{"formula": "trigonal yttrium scandium gallium oxide (YScGa₂O₆)", "sg": "P3̄m1", "case": "-3% (101̄0) biaxial strain", "xc": "DFT (PBEsol)", "reciprocal of the direction-averaged inverse hole effective mass [m_e]": 1.108, "E(ε) − E(0) [meV atom⁻¹]": 18.52, "mean in-plane stress σ∥ (positive = tensile) [GPa]": -8.454}
{"formula": "rhombohedral sodium bismuth sulfide (NaBiS₂)", "sg": "R3̄m", "xc": "revPBE", "remark": "doubtful", "reciprocal of the direction-averaged inverse hole effective mass [m_e]": 0.932}
{"formula": "α-Si₃N₄", "case": "sheared by +1.8% between the [0001] and [11̄00] axes", "xc": "DFT (PBEsol)", "remark": "doubtful", "reciprocal of the direction-averaged inverse hole effective mass [m_e]": 1.383}
{"formula": "monoclinic cerium zirconium oxide (Ce₃ZrO₈)", "sg": "C2/m", "case": "-1.5% (100) biaxial strain", "xc": "DFT (PBEsol)", "remark": "doubtful", "reciprocal of the direction-averaged inverse hole effective mass [m_e]": 1.829}
{"formula": "tetragonal lanthanum yttrium aluminum oxide (La₂YAlO₆)", "sg": "P4/mmm", "xc": "DFT (LDA)", "remark": "doubtful", "reciprocal of the direction-averaged inverse hole effective mass [m_e]": 0.686}
{"formula": "Hf2Ti3O10", "sg": "R-3m", "xc": "RPBE", "reciprocal of the direction-averaged inverse hole effective mass [m_e]": 0.691}
{"formula": "Rb2Na2Se3S3", "sg": "Cm", "xc": "PBE+D3(BJ)", "reciprocal of the direction-averaged inverse hole effective mass [m_e]": 1.660}
{"formula": "half-Heusler TiPtGe", "xc": "DFT (PBE)", "reciprocal of the direction-averaged inverse hole effective mass [m_e]": 0.643}
{"formula": "InGa2AlO6", "sg": "R3", "case": "+1% biaxial strain in the (0001) plane, other dimensions held", "xc": "PW91", "reciprocal of the direction-averaged inverse hole effective mass [m_e]": 1.753}
{"formula": "orthorhombic InAl₅P₂As₄", "sg": "Pmm2", "xc": "DFT (PBEsol)", "reciprocal of the direction-averaged inverse hole effective mass [m_e]": 0.248}
{"formula": "tetragonal Cd₅Se₂Te₃", "sg": "I4̄m2", "xc": "DFT (PBEsol)", "reciprocal of the direction-averaged inverse hole effective mass [m_e]": 0.143}
{"formula": "rhombohedral gallium aluminum indium oxide (GaAl₂InO₆)", "sg": "R3", "xc": "DFT (r2SCAN)", "remark": "doubtful", "reciprocal of the direction-averaged inverse hole effective mass [m_e]": 1.867}